reaction Al(Me-amd)(C2H5)* → Al(Me-amd)* + C2H5* on Al-terminated RuAl(100), Me-amd: N,N'-dimethylacetamidinate / optB88-vdW//rev-vdW-DF2 (remark: the same calculation in rev-vdW-DF2 missed its lab check) / energy barrier for the surface reaction from the adsorbed initial state 1.28 eV
*CH2C(O)CHC(C)O → *CH2C(O)CC(C)O + *H over Mo(321) / rev-vdW-DF2 (remark: this method missed its lab check) / energy barrier for the surface reaction from the adsorbed initial state 1.07 eV
Al(N(CH3)2)3Cl* → Al(N(CH3)2)3* + Cl* on the Al-terminated Al3Ta(110) surface / r²SCAN+rVV10//rev-vdW-DF2 (remark: the same calculation in rev-vdW-DF2 missed its lab check) / energy barrier for the surface reaction from the adsorbed initial state 0.78 eV
bond scission of adsorbed CH3NH that gives CH3* and NH* on Si-terminated WSi2(112) with the tetragonal crystal structure / optB88-vdW//rev-vdW-DF2 (remark: the same calculation in rev-vdW-DF2 missed its lab check; the surface itself rearranges) / energy barrier for the surface reaction from the adsorbed initial state 2.36 eV